First-principles data

Within r2SCAN, Al-site Ga in tetragonal AlPt₃ in P4/mbm, no. 127 (1 out of 8) is found to have a lattice parameter a of 5.475 Å, a length of lattice vector c of 7.886 Å, an average nearest-neighbor distance at the 10-coordinate dopant site of 2.693 Å and a relative variation of the volume per atom of 0.182 %.